## oxygen-vacancy–nitrogen complex near the interface of an amorphous Al2O3 film on amorphous InGaZn4O7, 0.7 Å into the amorphous Al2O3 from interface 1
TASK results
remark: one site in one model; shallow levels aren't counted
stable charge with the Fermi level at the VBM of amorphous InGaZn4O7: 0.00 e
stable charge with the Fermi level at the CBM of amorphous InGaZn4O7: -1 e

## an O vacancy near the interface of amorphous HfO2 on amorphous InGaZn4O7, 4.0 Å into the amorphous InGaZn4O7 from interface 2, at a site bonded to 1 Ga + 2 Zn
TASK results
remark: one site in one model; shallow levels aren't counted; includes a wider rearrangement of the stack; a lower structure may be missing
stable charge with the Fermi level at the VBM of amorphous InGaZn4O7: 2 e
stable charge with the Fermi level at the CBM of amorphous InGaZn4O7: 0.00 e